NbSe4Ti (space group C2/m) by SevenNet-0 (machine-learned potential) → average volume per atom 27 Å^3/atom
Ag2CdSnTe4 (space group I-42m), uniaxial [001] strain of -2% by M11 → calculated band-gap energy 4.5 eV
C6H10Cl4N4Pt (space group P-1), at p = 1 GPa by optB88-vdW → calculated band-gap energy 2.2 eV
In5GaN5As (space group P3m1) by PET-OMAD-S (machine-learned potential) → elastic modulus C44 21.08 GPa, isotropic Poisson ratio (VRH) 0.377, estimated Vickers hardness (empirical correlation) 4.469 GPa, polycrystalline longitudinal sound velocity 4.745 km s⁻¹, polycrystalline shear wave velocity 2.112 km s⁻¹, Debye temperature from elastic wave velocities 279.0 K